Formula & Space group & Case & Theory & Result & expt. \\
\hline
monoclinic Li$_{3}$Ti$_{2}$V$_{2}$O$_{8}$ & C2/m, No. 12 & - & DFT (r2SCAN) & density 4.00 g/cm³; energy above competing phases 46 meV/atom; cohesive energy 5.86 eV/atom & - \\
tetragonal Nb$_{2}$W$_{7}$In & P4/mmm, No. 123 & spin polarization neglected & DFT (r2SCAN) & density 15.63 g/cm³; cohesive energy 7.06 eV/atom; states at Fermi level 0.773 per eV per atom & - \\
monoclinic Rb$_{2}$ZnSiTe$_{4}$ & C2, No. 5 & - & DFT (r2SCAN) & density 4.19 g/cm³; energy above competing phases 9 meV/atom; cohesive energy 2.84 eV/atom & - \\
cubic CsAlTiO$_{4}$ & F$\bar{4}$3m, No. 216 & - & DFT (r2SCAN) & density 3.25 g/cm³; energy above competing phases 30 meV/atom; cohesive energy 5.95 eV/atom & - \\
orthorhombic TbNiPtGe & Pna2$_{1}$, No. 33 & - & DFT-PBE & density 11.43 g/cm³; energy above competing phases 44 meV/atom; states at Fermi level 0.38 per eV per atom & - \\
monoclinic Ni$_{5}$Pt$_{2}$O$_{10}$ & C2/m, No. 12 & - & r2SCAN+U & density 7.59 g/cm³; energy above competing phases 55 meV/atom & - \\
tetragonal LiLuO$_{2}$ & I4$_{1}$/amd, No. 141 & - & DFT-PBE & density 7.28 g/cm³; energy above competing phases 7 meV/atom; cohesive energy 5.92 eV/atom & - \\
SrCa & P-3m1 & - & r2SCAN+rVV10 & density 2.17 g/cm³; energy above competing phases 23 meV/atom; cohesive energy 2.07 eV/atom; states at Fermi level 0.73 per eV per atom & - \\
triclinic LaBiIrO$_{6}$ & P$\bar{1}$, No. 2 & - & DFT (r2SCAN) & density 8.16 g/cm³; cohesive energy 5.13 eV/atom & - \\
tetragonal TlAsTe$_{2}$ & I4$_{1}$md, No. 109 & - & r2SCAN+rVV10 & density 7.22 g/cm³; energy above competing phases 26 meV/atom; cohesive energy 2.72 eV/atom & - \\
LaN & P63/mmc & - & DFT-PBE & density 5.88 g/cm³; energy above competing phases 34 meV/atom; cohesive energy 6.01 eV/atom & LaN (Fm-3m): cohesive energy = 1205 kJ/mol, or 6.244 eV per atom (heats of formation); LaN (cubic, Fm-3m): density = 6.9 g/cm³ (theoretical) \\
orthorhombic Na$_{3}$AlAs$_{2}$ & Ibam, No. 72 & spin polarization neglected & DFT-PBE & density 2.74 g/cm³; cohesive energy 2.62 eV/atom & Na3AlAs2 (orthorhombic, Ibam): density = 2.8 g/cm³ (calculated from lattice parameters, X-ray) \\